When ordered Ta₀.₇₅Nb₀.₂₅O₂ (space group P2/m) is calculated with GGA-PBE, the lattice parameter along the a axis is 4.980 Å, the b is 2.904 Å, the c lattice constant is 9.972 Å, the crystallographic density D_x is 8.795 g/cm3, the mean NN distance is 2.024 Å and the cell angle beta (conventional cell) is 90.02 deg.